DFT results

Within r²SCAN ΔSCF on r²SCAN+rVV10 geometries, a Si atom (in SiH2; bonded to 2 H, and to 2 O of the surface) of the adsorbed product of the step O-H* + O-SiH3* → (O)2SiH2* + H2 (earlier: SiH3(NiPr2) binds at O-H and loses NiPr2 as HNiPr2) on hydroxylated α-Al2O3(0001), with 15.3 bridging OH per nm² (coverage 0.73 per nm²) (remark: not checked against measurements; the product may have lower forms) is found to have a core-level Si 2p3/2 binding-energy shift (relative to Si bonded to 3 H and N in gaseous SiH3(NiPr2)) of -0.91 eV, an initial-state part of the Si 2p3/2 shift (relative to Si bonded to 3 H and N in gaseous SiH3(NiPr2)) of -0.16 eV and a final-state (screening) part of the Si 2p3/2 shift (relative to Si bonded to 3 H and N in gaseous SiH3(NiPr2)) of -0.75 eV. Within hybrid DFT (HSE06), the oxygen vacancy near the interface between amorphous Al2O3 and ZnO(11-20) (0.5 Å into the amorphous Al2O3 from interface 1, at a site bonded to 2 Al + 1 Zn) (remark: one site in one model; shallow levels aren't counted; a lower structure may be missing) is found to have a stable charge across the gap of ZnO of 2 e. The reaction GeH4(g) + Cl* → GeH3* + HCl(g) (exchange with a surface group; the two bonds swap partners) at a surface Ge atom on Cl-terminated Ge(111) (1.25 nm² cell) was studied in r²SCAN+rVV10, where its zero-point correction to the adsorption energy before reaction equals 0.02 eV and its zero-point correction to the reaction energy (from the separated reactants to the separated products) equals -0.01 eV. Within rev-vdW-DF2, the reaction Ir(MeCp)(cod)* → Ir(cyclo[C(CH2)CHCHCHCH])(cod)* + H* on Ir(211) precovered with 5.5 H per nm² (1.82 nm² cell, cod: 1,5-cyclooctadiene) (remark: the barrier may be far too high, as the path may not begin at the reactant's lowest pose) is found to have a C-H distance in the transition state (breaking bond) of 1.53 Å, a magnitude of the transition state's imaginary frequency (rigid slab) of 817 cm-1, a net Bader charge on the adsorbate in the transition state of -0.19 e and a zero-point correction to the forward barrier of -0.19 eV. Within rev-vdW-DF2, the transition state of oxygen in-diffusion at the Co–Si-terminated CoSi(100) surface (the most weakly bound atom of an adsorbed layer of 5.1 O atoms/nm² (4 per cell), with the others left on the surface, between its most stable site on the surface and that up to 2.15 Å deep) (remark: the saddle leads to a state with another adatom moved) is found to have a largest displacement of a host atom (in the cell, from all its O atoms together) of 0.80 Å and a strain energy of the host lattice (in the cell, from all its O atoms together) of 2.60 eV. S_N-Fe_Ga in wurtzite GaN (in its lowest form at each charge) was studied in hybrid DFT (HSE06) (remark: not checked against measurements), where its transition level above valence band (+1/0) equals 1.88 eV, its pressure coefficient of the transition level's height above the valence band (+1/0) equals 4 meV/GPa and its pressure coefficient of the transition level's depth below the conduction band (+1/0) equals 34 meV/GPa. Within LAK on r²SCAN geometries, lead-doped Si3Ge (P-4m2) with [Pb_Si] = 1.5×10²¹ cm⁻³ (4.17% of that sublattice) (ordered alloy, periodic array of neutral dopants, site beside 2 Si and 2 Ge, at the undoped r2SCAN lattice, site symmetry mm2, no spin-orbit coupling) (remark: the same calculation in HSE06 missed its lab check; another form is close in energy, and other methods may prefer it) is found to have a computed change in the band gap on doping (between the host-like band edges) of -0.121 eV. Within rev-vdW-DF2, Mo(NH3)P adsorbed on Mo/N-terminated β-Mo2N(001) is found to have a shortest bond from adsorbate Mo to surface N of 2.00 Å, a shortest bond from adsorbate Mo to surface Mo of 2.30 Å, a shortest bond from adsorbate P to surface Mo of 2.54 Å, a Mo-N bond length within the adsorbate of 2.27 Å, a longest N-H bond length within the adsorbate of 1.03 Å and a Mo-P bond length within the adsorbate of 2.42 Å. Within DFT (PBEsol), a lone Bi ad-atom on Hf(0001) is found to have a distance to the nearest Hf atom (at the easiest hop's saddle) of 2.91 Å, a height above the clean surface's outermost atom (at the easiest hop's saddle) of 2.28 Å and a magnitude of its Hirshfeld spin moment (at the easiest hop's saddle) of 0.00 μB. Within hybrid DFT (HSE06), Ti_Hf-N_O in ordered Hf0.5Zr0.5O2 [Pc] (an ordered alloy, in its lowest form at each charge) (remark: not checked against measurements) is found to have a lowest principal value of the elastic dipole (positive if it expands the crystal) (charge +3, Fermi level at the valence band top) of -4.0 eV, a middle principal value of the elastic dipole (positive if it expands the crystal) (charge +3, Fermi level at the valence band top) of 0.2 eV and a highest principal value of the elastic dipole (positive if it expands the crystal) (charge +3, Fermi level at the valence band top) of 9.0 eV. Within DD-PBE0 on HSE06 geometries, Na on Mg's site next to Ti on Mg's site in MgO [Fm-3m] (charge -1, spin 1, about C2v symmetry, nucleus: Ti with 6 O at 2.13 to 2.20 Å, part of the defect and with the most spin) (remark: transition-metal guests' couplings missed their lab check; the orbital term is left out, and may be large) is found to have an axial ⁴⁷Ti hyperfine coupling b (A∥ = a + 2b) of -7.67 MHz. Va_Si-Ti_Si in 4H-SiC (on the hexagonal site of Si and the quasi-cubic site of Si, net spin 2 μB at charge -2 and 1 μB at charge -3) was studied in hybrid DFT (HSE06) (remark: such values missed their lab check), where its relaxation energy (charge -2, from the geometry of charge -3) equals 0.38 eV, its Huang Rhys factor (charge -2, from the geometry of charge -3) equals 6.9, its effective phonon energy (charge -2, along the -2/-3 configuration coordinate) equals 48 meV, its relaxation energy (charge -3, from the geometry of charge -2) equals 0.37 eV, its Huang Rhys factor (charge -3, from the geometry of charge -2) equals 6.5 and its effective phonon energy (charge -3, along the -2/-3 configuration coordinate) equals 48 meV. Zn at the Σ7 (321)[-111] symmetric tilt grain boundary in fcc Rh (one solute atom per 0.81 nm²) was studied in DFT (PBEsol) (remark: the same calculation in r2SCAN missed its lab check), where its segregation energy from a substitutional site in bulk Rh (negative if bound) (most stable site) equals -0.22 eV. Within HSE06 on r²SCAN geometries, an O atom (bonded to 3 In and 1 Ga at 1.88 to 2.34 Å) in amorphous oxide with a metal composition of In:Ga:Zn = 5:1:6 (defect-free, quenched sample 7) (remark: such values missed their lab check; a learned potential made the glass) is found to have a quadrupole coupling C_Q of ¹⁷O of 3.72 MHz. an orthorhombic (Pca2_1) Hf0.5Zr0.5O2(001) ferroelectric capacitor with O-terminated IrO2(100) electrodes at zero bias (10 cation planes thick, ordered alloy, rutile IrO2 strained to fit the film, abrupt single-domain model, polarization counted from cubic fluorite, at the interface that the polarization points toward) was studied in r²SCAN+rVV10 (remark: not checked against measurements; the film became distorted at an interface; the film reconstructed here), where its areal density of contacts from the film's Zr to the electrode's Ir equals 7.6 per nm², its shortest length of contacts from the film's Zr to the electrode's Ir equals 2.94 Å and its mean length of contacts from the film's Zr to the electrode's Ir equals 3.24 Å. The band of the C-C stretch of CH2 bonded to C and Si (mixed with the C-C stretch of CH3 bonded to C; one mode per cell) at the reacting site after the step O-H* + Si(nPr)Cl3 → O-Si(nPr)Cl2* + HCl on amorphous SiO2 surface with 4.1 OH groups per nm² (1.5 nm² cell) was studied in DFT (PBEsol) (remark: such values missed their lab check in r2SCAN+rVV10; one small patch, and a learned potential made the glass; the product may have lower forms), where its harmonic wavenumber equals 891 cm-1.